Relaxed structures from a DFT study of Al on B's site next to B on N's site in BN (P63/mmc); at the measured lattice

They can include metastable forms, forms that only their symmetry keeps from distorting, and reference structures, such as a clean host or a free molecule. Many lattices were held, and may come from another functional. Learned potentials proposed many of the starting structures, and made any amorphous part.

A supercell with the defect (1 Al, 84 B and 83 N atoms), relaxed in r2SCAN:
168
Lattice="-8.764 6.5056 -6.661 -8.764 6.5056 6.661 8.764 6.5056 -6.661" pbc="T T T"
N 0.05 11.616 -11.658
B -1.199 12.356 -11.662
N -1.188 13.79 -11.666
B -1.255 9.432 -8.41
B -6.267 9.396 -8.327
B -3.766 9.402 -8.342
B 1.255 9.401 -8.328
B 3.756 9.396 -8.33
N -5.011 10.12 -8.326
N -2.507 10.121 -8.338
N -0.004 10.121 -8.329
N 2.5 10.12 -8.321
B -5.013 11.568 -8.318
B -2.508 11.575 -8.316
B -0.001 11.574 -8.315
N -6.264 12.288 -8.319
N -3.759 12.29 -8.311
N -1.255 12.291 -8.313
B -6.266 13.734 -8.312
B -3.761 13.737 -8.311
B -1.255 13.739 -8.315
N -5.012 14.457 -8.31
N -2.507 14.459 -8.313
B -5.015 15.901 -8.308
N -6.265 16.624 -8.306
N -2.442 7.274 -5.05
N -6.208 5.08 -5.005
N -3.702 5.095 -5.028
N -1.203 5.116 -5.024
N 1.29 5.139 -4.995
N 3.777 5.179 -4.971
N 6.29 5.182 -5.003
B -7.454 5.809 -5.015
B -4.955 5.806 -5.026
B -2.454 5.828 -5.03
B 0.043 5.851 -5.011
B 2.533 5.882 -4.983
B 5.039 5.887 -4.999
N -7.436 7.249 -5.026
N -4.938 7.251 -5.041
N 0.053 7.297 -5.018
N 2.547 7.321 -4.989
N 5.052 7.319 -4.996
B -8.683 7.971 -5.008
B -6.184 7.969 -5.034
B -3.692 7.986 -5.04
B -1.195 8.009 -5.022
B 1.301 8.034 -4.996
B 3.805 8.039 -4.98
B 6.321 8.01 -4.998
N -8.662 9.399 -4.992
N -6.166 9.408 -5.038
N -3.679 9.432 -5.04
N -1.185 9.454 -5.024
N 1.314 9.477 -4.99
N 3.818 9.477 -4.961
B -9.911 10.108 -4.986
B -7.411 10.12 -5.024
B -4.926 10.148 -5.035
B -2.435 10.168 -5.024
B 0.064 10.189 -4.998
B 2.571 10.204 -4.968
N -9.87 11.522 -5.003
N -7.388 11.552 -5.016
N -4.917 11.593 -5.025
N -2.429 11.612 -5.016
N 0.07 11.632 -4.989
B -6.165 12.31 -5.009
B -3.679 12.329 -5.018
B -1.183 12.345 -4.998
N -6.18 13.757 -4.993
N -3.688 13.774 -5.015
N -1.192 13.79 -4.996
B -4.944 14.489 -5.006
B -2.445 14.505 -5.007
N -4.961 15.934 -4.995
B -6.226 16.643 -4.966
B -8.626 12.262 -4.921
B -7.45 14.455 -4.865
N -7.485 15.921 -4.881
B -8.747 16.675 -4.879
N -8.626 13.663 -4.693
N -10.03 16.054 -4.728
Al -10.149 14.384 -4.054
N -10.023 14.456 -1.975
N -2.508 5.776 -1.793
N -3.764 7.952 -1.799
B -2.506 2.889 -1.693
B -0.005 2.89 -1.679
N -3.759 3.612 -1.7
N -1.255 3.611 -1.702
N 1.248 3.613 -1.672
B -6.26 5.062 -1.678
B -3.757 5.059 -1.741
B -1.258 5.058 -1.729
B 1.246 5.06 -1.671
N -7.515 5.784 -1.661
N -5.011 5.782 -1.72
N -0.004 5.781 -1.692
B -7.513 7.231 -1.674
B -5.009 7.23 -1.744
B -2.513 7.223 -1.729
B -0.007 7.226 -1.678
N -1.257 7.948 -1.703
N 1.247 7.949 -1.654
N -8.767 7.954 -1.66
N -6.264 7.952 -1.705
B -11.273 9.398 -1.655
B -8.765 9.397 -1.661
B -6.261 9.396 -1.691
B -3.759 9.392 -1.733
B -1.257 9.392 -1.68
N -12.525 10.12 -1.651
N -10.019 10.122 -1.659
N -7.515 10.121 -1.664
N -5.012 10.12 -1.703
N -2.508 10.117 -1.695
N -0.005 10.117 -1.656
B -15.032 11.562 -1.651
B -12.532 11.56 -1.663
B -10.019 11.56 -1.676
B -7.508 11.561 -1.658
B -5.008 11.562 -1.674
B -2.506 11.561 -1.674
B -0.005 11.562 -1.656
N -13.778 12.287 -1.659
N -11.273 12.287 -1.683
N -8.767 12.289 -1.673
N -6.263 12.288 -1.656
N -3.759 12.286 -1.67
N -1.256 12.286 -1.664
B -13.786 13.73 -1.668
B -11.305 13.716 -1.747
B -8.738 13.718 -1.747
B -3.757 13.731 -1.664
B -1.256 13.731 -1.667
N -15.029 14.456 -1.662
N -12.526 14.457 -1.686
N -7.516 14.457 -1.662
N -5.011 14.456 -1.653
N -2.507 14.455 -1.674
B 1.245 9.394 -1.648
B -6.256 13.731 -1.65
B -2.617 7.197 1.056
B -2.326 5.722 1.461
B -3.766 8.167 1.459
N -11.219 9.444 1.649
B -12.475 10.157 1.649
N -2.431 2.936 1.674
B -3.681 3.677 1.695
N -6.183 5.143 1.699
N -3.67 5.117 1.677
B -7.442 5.856 1.693
B -4.92 5.871 1.677
N -7.46 7.301 1.701
N -4.964 7.325 1.677
B -8.712 8.016 1.68
B -6.216 8.037 1.699
N -8.721 9.462 1.668
N -6.231 9.488 1.683
N -3.758 9.574 1.655
B -9.972 10.176 1.653
B -7.478 10.198 1.673
B -5.002 10.251 1.685
B -2.483 10.261 1.731
N -7.517 5.781 5.007
B -7.519 7.226 5.001
N -8.768 7.949 4.994
